DFT results

HSE06 run on Ga2NbV2 in C2/m, neutral vanadium-site vacancy (v(V)), vs. pure elements, 30 atoms/cell (remark: doubtful: it includes the strain energy of another functional's geometry) finished: defect formation energy = 2.60 eV
SOGGA11 run on ScRhPt2 in P4/mmm, neutral Pt vacancy, 32-atom cell, from the pure elements finished: defect formation energy = 2.30 eV